DFT results

- amorphous 5:1:6 indium-gallium-zinc oxide, O atom (bonded to 2 In, 1 Ga and 1 Zn at 1.87 to 2.30 Å), undefected host, quenched structure no. 4: DFT (r2SCAN) (remark: such values missed their lab check; a learned potential made the glass) quadrupole coupling C_Q of ¹⁷O -2.66 MHz, field-gradient asymmetry η 0.79